Simulation summary

| compound | symmetry | method | remark | mixing enthalpy with respect to R3m GeTe and R3m GeSe [meV/atom] |
|---|---|---|---|---|
| Ge2TeSe | Pm | RPA@r2SCAN | doubtful: it includes the strain energy of another functional's geometry | 16.56 |